DFT results

Formula; Space group; Theory; Theoretical band-gap energy [eV]
F₈Li₂Np; I4/mmm; HSE06; 3.15